[PET-MAD-S 1.6 (machine-learned potential)] LaYO3 [R-3], +0.75% biaxial strain in the (11-20) plane: volume = 16.1 Å³ per atom
[r2SCAN] Y3Ga2PbGe [Cm]: formation energy = -0.76 eV per atom